Calculated properties

Formula & Symmetry & System & Functional & Work function [eV] \\
\hline
TiRuGe & Ima2 & (011) surface, ending in Ti over 2 Ge & DFT (r2SCAN) & 4.39 \\
hexagonal ZrAuGa(10-11) & P-6m2 & terminated by Ga over Zr & DFT (r2SCAN) & 4.11 \\
tetragonal Ag4TeS5(001) & I4/m & terminated by Ag4TeS5 over Ag4TeS5 & DFT (r2SCAN) & 4.87 \\
orthorhombic Ru6ZnSi5(011) & Immm & terminated by Ru over Si and Ru & DFT (r2SCAN) & 4.15 \\
L21 UAu2In(100) & - & terminated by a half layer of Au over UIn & DFT (r2SCAN) & 4.14 \\
tetragonal NdNi2Si2(001) & I4/mmm & terminated by a half layer of Nd over Si & DFT (r2SCAN) & 2.39 \\
tetragonal LaTi2Ir2(101) & I4/mmm & terminated by a half layer of La over Ti & DFT (r2SCAN) & 2.93 \\
Ba6Sn2NF & Fm-3m & (100) surface, ending in Ba over 2 Sn & r2SCAN+rVV10 & 2.88 \\
cubic Sr3Ru4Ga4(211) & I-43m & terminated by SrRuGa over 2 Ru & DFT (r2SCAN) & 3.31 \\
orthorhombic Ti5Ge4(001) & Pnma & terminated by a half layer of Ti over 2 Ge, Ge, Ge, 2 Ti, 2 Ti, 2 Ti, 2 Ti, Ge, Ge, 2 Ge, 2 Ti and 2 Ge & DFT (r2SCAN) & 4.14 \\
CaPt2O4 & P42/mmc & (100) surface, ending in PtO4 over CaPt2 & DFT (r2SCAN) & 6.65 \\
hexagonal Ce3TiSb5(10-11) & P63/mcm & terminated by CeSb over Sb & r2SCAN+rVV10 & 3.77 \\